The etch step (*O)2SiF2 + F(g) → (*O)SiF3 + *O• (F• breaking the Si-O back bond, from the Si side) on α-quartz SiO2(0001) carrying 9.7 F per nm² (1.44 nm² cell) was studied in transition-state theory on HSE06-D3(BJ)//r2SCAN+rVV10 with a CCSD(T) cluster correction (remark: this method missed its lab check on barriers; semilocal DFT tends to lower or remove radicals' barriers), where its log10 of the reaction rate per free site (s⁻¹) from the gas at 1 Torr and 25 °C equals -16.9, its log10 of the reaction rate per free site (s⁻¹) from the gas at 1 Torr and 250 °C equals -8.0 and its log10 of the reaction rate per free site (s⁻¹) from the gas at 1 Torr and 600 °C equals -3.3.